| formula | system | method | remark | log10 of the fractional coverage of physisorbed or chemisorbed intact molecules in equilibrium with the gas at 400 °C, not counting reactions |
|---|---|---|---|---|
| methylated amorphous SiO2 (a model of SiOCH), with 2.8 Si-CH3 and 1.4 OH per nm² | Si2Cl6 adsorbed on a full inhibitor layer of (dimethylamino)trimethylsilane (bound by SiMe3(NMe2) + H* → SiC3H9* + C2H7N; 0.7 per nm²), 1.45 nm² cell, gas at 10 Pa | transition-state theory on rev-vdW-DF2//r2SCAN+rVV10 | not checked against measurements; one patch of a glass that a learned potential made; the slab may have a lower form; with estimated vibrations | -10.4 |